Calculated properties

G0W0@ωB97X-D3(BJ)//ωB97X-D3(BJ) run on gaseous B(NMe2)2, name: bis(dimethylamido)boron (remark: not checked against measurements) finished: binding energy of occupied level 13 (counted from the highest, with levels of like energy grouped) = 17.2 eV, binding energy of occupied level 14 (counted from the highest, with levels of like energy grouped) = 20.5 eV, binding energy of occupied level 15 (counted from the highest, with levels of like energy grouped) = 21.2 eV, binding energy of occupied level 16 (counted from the highest, with levels of like energy grouped) = 21.3 eV, binding energy of occupied level 17 (counted from the highest, with levels of like energy grouped) = 23.0 eV, binding energy of occupied level 18 (counted from the highest, with levels of like energy grouped) = 27.8 eV
harmonic transition-state theory on optB88-vdW//rev-vdW-DF2 run on reaction Pt(CH3)2(CO)2* → Pt(CH3)2(CO)* + CO* on Si-terminated PtSi(011) (axes b < a < c) precovered with 5.7 Cl per nm², periodic surface cell of 1.58 square nanometres (remark: the same calculation in rev-vdW-DF2 missed its lab check on clean surfaces' barriers; may be too fast, as any rise to the separated fragments isn't counted) finished: log10 of the reaction probability per collision from the gas (300 °C, if the layer doesn't block it) = -9.5
DFT (r2SCAN) run on amorphous indium gallium zinc oxide with an atomic ratio of In:Ga:Zn = 2:1:3, O atom (bonded to 1 In and 3 Zn; to 2 In and 2 Zn without the defect; 2.49 Å from the defect) at interstitial H (charge -1; as H on metal; nearest metals Zn at 1.7 Å, In at 1.8 Å, Zn at 2.7 Å, Zn at 2.8 Å and Zn at 3.0 Å) (remark: such values missed their lab check; a learned potential made the glass; usually not the lowest form at this charge; includes a lasting rearrangement of the glass) finished: quadrupole coupling C_Q of ¹⁷O = -1.89 MHz, field-gradient asymmetry η = 0.80
RPBE//r2SCAN+rVV10 run on (0001) surface of GaN with an Cl : top-Ga ratio of 3 : 4, reaction Ga* + Cl* + HBr(g) → GaBr* + HCl(g) at a top Ga atom (originally bonded to 3 N and 2 Cl), in-plane supercell area: 1.05 nm2 (remark: not checked against measurements; the polar slab has an unscreened field) finished: reaction energy of the ligand's uptake = -0.17 eV
r2SCAN+rVV10 run on clean Ta(110) surface after uptake of 3.3 Cl atoms/nm², in-plane supercell area: 0.92 nm2 finished: mean Bader charge before the modification (surface Ta bonded to 1 Cl of the added atoms) = -0.12 e, mean Bader charge after the modification (surface Ta bonded to 1 Cl of the added atoms) = 0.09 e, mean length of the intact back bonds to Ta before the modification (surface Ta bonded to 1 Cl of the added atoms) = 2.825 Å, mean length of the intact back bonds to Ta after the modification (surface Ta bonded to 1 Cl of the added atoms) = 2.840 Å
hybrid DFT (HSE06) run on an adatom of F on free-standing monolayer MoS2 (2H) under 2% biaxial compression (remark: not checked against measurements) finished: formation energy when neutral (from F2 gas) = -0.22 eV
ωB97M-V/C-PCM//B3LYP-D4 run on reaction H₂O₂ + Sc(OH)₂(NHScCl₂(H₂O))(H₂O) → ScCl₂(OOH)(H₂O) + Sc(OH)₂(NH₂)(H₂O) in water, in pure water, 1 M undissociated molecules, continuum solvation only (remark: checked against only a few measurements) finished: Gibbs energy of reaction at 25 °C = -59.6 kJ/mol
PBE0-D3(BJ)/SMD//B3LYP-D4 run on aqueous oxidation of the Si-Sb bond of Si(OH)3-SbH2 (a cluster model of antimony-doped silicon) by peracetic acid, one-step oxidation, [etchant] = 1 M, 3 extra explicit H2O (remark: this method missed its lab check) finished: Gibbs energy of the reactant complex relative to the separated reactants (25 °C) = 17.8 kJ/mol, Gibbs energy of the transition state relative to the separated reactants (Si-O forms, Sb-O forms, Si-Sb breaks, O-O breaks and H transfer, 25 °C) = 71.1 kJ/mol, Gibbs energy of the product complex relative to the separated reactants (25 °C) = -406.0 kJ/mol
r2SCAN+rVV10 run on wurtzite Al₀.₇₅Sc₀.₂₅N alloyed with Be at 2.08% of the metal sites and O at 2.08% of the non-metal sites, unstressed, one Al₃₅Sc₁₂BeN₄₇O SQS, +P to −P along the lowest unconstrained path located, 48 f.u. switched (remark: not checked against measurements) finished: switching barrier = 66.9 meV per formula unit
HSE06-D3(BJ) on r2SCAN+rVV10 geometries run on single Cl₂ molecule + free-standing graphene with a 6-atom, single-hexagon pore (remark: r2SCAN+rVV10 missed its lab check on the few such cases measured; one such state, which may not be the lowest) finished: energy relative to the free gas (dissociated and chemisorbed) = -5.34 eV
LC-ωPBE-D3(BJ)/SMD//B3LYP-D4 run on reaction in which H₂O₂ in water oxidizes the germanium–silicon bond of the SiGe model cluster Ge(SiH₃)₂(OH)-SiH₃, with 3 extra water molecules treated explicitly, 1 mol L⁻¹ etchant, oxidation via a multistep mechanism (remark: this method missed its lab check; in ωB97M-V/SMD it lies below a neighboring minimum, so is no barrier from that side) finished: Gibbs energy of the first transition state relative to the separated reactants (Si-O forms and 2 H transfers, 25 °C) = 79.1 kJ/mol, Gibbs energy of the second transition state relative to the separated reactants (H transfer, 25 °C) = 78.6 kJ/mol
r2SCAN on r2SCAN+rVV10 geometries run on HfO₂(1̄11) (monoclinic, clean surface), surface Hf atom (bonded to 6 O, and to N of the adsorbate; 0.8 Å below the adsorbate-free surface's top heavy atom; one of 2 alike) beside intact adsorbed ZrCp(NMe2)3, coverage = 0.76/nm2 finished: Bader charge of Hf (ground state) = 2.63 e, Bader charge of Hf (with the core hole, counting its charge) = 2.75 e, range of the initial-state Hf 4f7/2 shifts over the like atoms (highest less lowest) = 0.22 eV
PW6B95-D3(BJ)//ωB97X-D3(BJ) run on the reactant complex of the gas-phase protolysis Ru(Me-amd)2(CO)2 + HN(CH3)2 → Ru(N(CH3)2)(Me-amd)(CO)2 + HMe-amd, singlet; HMe-amd: N,N'-dimethylacetamidine, Me-amd: N,N'-dimethylacetamidinate (remark: not checked against measurements) finished: enthalpy at 298 K relative to the separated reactants = -35.2 kJ/mol
PBEsol ΔSCF on r2SCAN geometries run on germanium (Ge), pair made of tin on a lattice site and a lithium interstitial, at the measured lattice, charge +1, atom: Ge with 3 Ge at 2.43 to 2.47 Å, 1 Li at 2.56 Å and 1 Sn at 2.63 Å, 2.6 Å from the defect (remark: such values missed their lab check; one k-point can split like atoms by about 0.3 eV) finished: core-level Ge 2p binding-energy shift (relative to the perfect crystal) = 0.23 eV
DFT (r2SCAN) run on hexagonal lanthanum oxide in P3̄m1, substitutional vanadium impurity at the lanthanum site, M_tot = 2 μ_B at q = 0, M_tot = 3 μ_B at q = -1 (remark: one vibration describes it poorly; such values missed their lab check) finished: Huang Rhys factor (charge 0, from the geometry of charge -1) = 41, effective phonon energy (charge 0, along the 0/-1 configuration coordinate) = 49 meV, effective phonon energy (charge -1, along the 0/-1 configuration coordinate) = 18 meV
r2SCAN+rVV10 run on hydroxylated α-cristobalite SiO₂(101) (single silanols, 4.9 OH/nm²), band of the O-H stretch of hydrogen-bonded OH bonded to Si (the lower in wavenumber of 2 such; one mode per cell) at the reacting site after the step O-H* + RuCpEt(CO)2 → O-Ru(C5H5)(CO)2* + C2H6, slab model with a cell area of 1.6 nm² (remark: the product may have lower forms) finished: mean length of the stretching bonds = 0.980 Å, Cartesian force constant between the bond's two atoms (along the bond) = 42.2 eV/Å², hydrogen-bond length from H to O = 2.02 Å
DFT (r2SCAN) run on amorphous indium gallium zinc oxide with an atomic ratio of In:Ga:Zn = 1:3:2, O atom (bonded to 2 Ga and 2 Zn; 3.63 Å from the defect) at interstitial H (charge +1; as a hydroxyl; nearest metals Ga at 2.5 Å, Ga at 2.5 Å, Ga at 3.3 Å, Zn at 3.4 Å and Ga at 3.5 Å) (remark: not checked against measurements; a learned potential made the glass; without the cell's charged background, about 0.2 eV higher per unit of positive charge; with the core hole its sign may differ) finished: initial-state O 1s binding-energy shift (relative to its element's mean in the defect-free film) = 1.01 eV, initial-state O 1s binding-energy shift (relative to the same atom without the defect) = 0.07 eV
LAK on r2SCAN geometries run on amorphous indium gallium oxide with an atomic In:Ga ratio of 1:5, O atom (bonded to 1 In and 2 Ga; 3.95 Å from the defect) at interstitial H (charge -1; as a hydroxyl; nearest metals Ga at 2.5 Å, Ga at 2.6 Å, Ga at 2.8 Å, Ga at 3.0 Å and Ga at 3.2 Å) (remark: such values missed their lab check; a learned potential made the glass; metals trap two of the electrons, and in HSE06 such forms are almost never as stable as charge +1; includes a lasting rearrangement of the glass) finished: quadrupole coupling C_Q of ¹⁷O = 5.57 MHz
DFT-PBEsol run on Ba/Ta co-doped orthorhombic Pbcn ZrO₂ with 6.25% Ba and 12.5% Ta on the cation sites, σ = 0, single SQS configuration, Zr₂₆Ta₄Ba₂O₆₄ (remark: not checked against measurements) finished: shortest edge of the pseudocubic cell = 4.993 Å, middle edge of the pseudocubic cell = 5.223 Å, longest edge of the pseudocubic cell = 5.642 Å
ωB97X-D3(BJ) run on the transition state of the gas-phase oxidative addition CuI + CH4 → CuH(CH3)I, triplet path finished: magnitude of the imaginary frequency = 1315 cm-1, total Hirshfeld charge on the first reactant's atoms = 0.09 e, net spin population on the first reactant's atoms = 1.19
LAK ΔSCF on r2SCAN geometries run on orthorhombic Hf₀.₅Zr₀.₅O₂ film between (001)-oriented tungsten electrodes, Zr atom (bonded to 6 O at 2.07 to 2.53 Å and 1 H at 2.31 Å; bonded to the added H; 2.5 Å into the orthorhombic Hf0.5Zr0.5O2 from the electrode's outer plane that the polarization points away from) at interstitial H (1.5 Å into the orthorhombic Hf0.5Zr0.5O2 from the electrode's outer plane that the polarization points away from) in a stack (remark: atoms' shifts narrowly missed their lab check; one small model of the interface; a final state screened by an electron from the metal, up to 1 eV under the poorly screened one; the oxide's binding energies are probably too high) finished: difference of the Zr 3d binding energy from that of gaseous ZrF4 (the solid's counted from the Fermi level, and the gas's from the vacuum level) = -9.69 eV
DFT (r2SCAN) run on amorphous indium gallium zinc oxide with an atomic ratio of In:Ga:Zn = 4:1:1, Ga atom (bonded to 4 O; 3.26 Å from the defect) at an O vacancy (charge 0; the missing O was bonded to 2 In, 1 Ga and 1 Zn; nearest metals Zn at 1.7 Å, Ga at 1.7 Å, In at 2.4 Å, In at 2.4 Å and Ga at 3.3 Å) (remark: such values missed their lab check; a learned potential made the glass) finished: quadrupole coupling C_Q of ⁷¹Ga = 16.3 MHz, field-gradient asymmetry η = 0.26
DFT (r2SCAN) run on amorphous indium gallium zinc oxide with an atomic ratio of In:Ga:Zn = 1:3:6, In atom (neighbours O at 2.08, 2.10 and 2.14 Å; nearest metal Zn at 2.96 Å; 3.41 Å from the defect) with the most spin in its sphere at an O vacancy holding one H (charge 0; as H on metal; the missing O was bonded to 4 Zn; nearest metals Zn at 1.8 Å, Zn at 2.2 Å, Zn at 2.8 Å, Zn at 2.9 Å and In at 3.4 Å) (remark: not checked against measurements; a learned potential made the glass; it may ionize in a larger cell; this method's Ga and In couplings were 30 to 70% too small in two measured radicals; the isotropic part lacks core polarization; this form is never the stable one in HSE06) finished: isotropic ¹¹⁵In hyperfine coupling = 6538 MHz, principal ¹¹⁵In hyperfine value (smallest in size) = 6476 MHz, principal ¹¹⁵In hyperfine value (middle in size) = 6479 MHz, principal ¹¹⁵In hyperfine value (largest in size) = 6657 MHz
DFT (r2SCAN) run on molybdenum (Mo) in Im3̄m, complex of substitutional Si_Mo with off-centre F_Mo, 108-site supercell, pair separation 4.64 Å, lattice-site separation 4.46 Å, 1 common host neighbor, F coordinated by 5 Mo finished: change in the relaxation volume on pairing = -0.3 Å³, largest displacement of a host atom = 0.07 Å, Bader charge of Si = -0.52 e, shortest Si-Mo distance = 2.70 Å, displacement of Si off the lattice site = 0.01 Å, Bader charge of F = -0.79 e